DFT results

Q: What does PBEsol give for the (11-20) facet of Rh3NiGa2 (No. 164) (d_slab = 6.3 Å) (remark: doubtful)?
A: The mean density of states in a window of roughly ±0.2 eV centred on E_F is 1.067 states/eV per atom.

Task: estimate the PBEsol+DMFT result for Hf2CrN3 (No. 164).
Answer: largest lasting magnetic moment of any d shell in the paramagnetic regime 2.056 μB and largest instantaneous d-shell magnetic moment 2.517 μB

Task: estimate the MS-B86bl result for a (100)-oriented film of Y2Ge3N4O3 (thickness t ≈ 8 Å (ordered-cell indices), P substitution at the outermost N sites).
Answer: calculated E_gap 0.34 eV

Task: estimate the SevenNet-l3i5 (machine-learned potential) result for a neutral vacant silicon site in ThFe2Si2 (No. 139) (25-atom supercell, elemental reference states).
Answer: formation energy 3.22 eV

Task: estimate the PBEsol result for NdCuGa3 (No. 107).
Answer: net magnetic moment μ 0.68 μB per atom

Q: What does r2SCAN give for Ca3Ga2P4 (C2/c)?
A: The a-axis lattice constant is 12.62 Å, the lattice constant b is 9.854 Å, the c-axis lattice parameter is 6.450 Å and the cell angle beta (conventional cell) is 91.01 deg.

Q: What does r2SCAN+SOC give for the (001) facet of MoIrAl (No. 74) (d_slab = 11.2 Å)?
A: The specific surface energy is 2.09 J/m2.

Task: estimate the r2SCAN result for Zn substituting for Au in Heusler ZrAu2In (Fm-3m) (1 in 16).
Answer: a-axis lattice constant 6.764 Å, avg. dopant–NN distance (8 neighbors) 2.943 Å and volume change per atom -0.250 %

Q: What does r2SCAN give for a nickel substitutional on platinum in MnPtGe (No. 187) (sublattice concentration 1/12)?
A: The a-axis lattice constant is 4.248 Å, the c-axis lattice parameter is 2.939 Å, the avg. dopant–NN distance (3 neighbors) is 2.340 Å and the volume change per atom is -0.977 %.

Task: estimate the WC result for the (100) facet of baddeleyite-type TaNO (d_slab = 9.8 Å) (remark: doubtful: it includes the strain energy of another functional's geometry).
Answer: specific surface energy 1.49 J/m2

Task: estimate the HSE06 result for the (10-10) surface of Mg2Ag3In (P-3m1) (16.2 Å film).
Answer: work function 3.68 eV

Task: estimate the HSE06 result for the (010) facet of ordered Mg0.25Zn0.75S0.25Se0.75 (No. 8) (d_slab = 10.0 Å).
Answer: IP 6.56 eV

Q: What does HSE06 give for a neutral Cu vacancy in Y2AuCuSi2 (P-6m2) (24-atom cell, from the pure elements) (remark: doubtful: it includes the strain energy of another functional's geometry)?
A: The formation energy is 1.28 eV.

Task: estimate the HSE06 result for Ti10Ga6C (No. 162).
Answer: mean density of states in a window of roughly ±0.4 eV centred on E_F 0.596 states/eV per atom, isotropic shear modulus μ (Hill approximation) 87.81 GPa, E_VRH 216.9 GPa, C11 265.6 GPa, C12 88.59 GPa and C13 76.39 GPa

Task: estimate the r2SCAN+SOC result for a tin substitutional on silicon (8-fold site) in CaNi4Si6 (No. 121) (sublattice concentration 1/18).
Answer: mean density of states in a window of roughly ±0.4 eV centred on E_F 0.337 states/eV per atom

Q: What does PBEsol+DMFT give for Ru substituting for Zn in chalcopyrite ZnSiP2 (I-42d) (10% Ru)?
A: The largest lasting magnetic moment of any d shell in the paramagnetic regime is 0.918 μB and the largest instantaneous d-shell magnetic moment is 1.575 μB.